[r²SCAN+rVV10] ferroelectric Pca2_1 Hf0.5Zr0.5O2(001) film sandwiched between O-terminated RuO2(100) electrodes under short-circuit conditions, 10 cation planes thick, ordered alloy, rutile RuO2 strained to fit the film, abrupt single-domain model, polarization counted from cubic fluorite, at the interface that the polarization points toward (remark: not checked against measurements; the film reconstructed here): number of contacts from film Zr to electrode O, normalized by interface area = 6.3 per nm², shortest Zr(film)–O(electrode) distance = 2.03 angstrom, average Zr(film)–O(electrode) contact distance = 2.18 angstrom, number of contacts from film Hf to electrode Ru, normalized by interface area = 7.6 per nm², shortest Hf(film)–Ru(electrode) distance = 2.67 angstrom, average Hf(film)–Ru(electrode) contact distance = 3.33 angstrom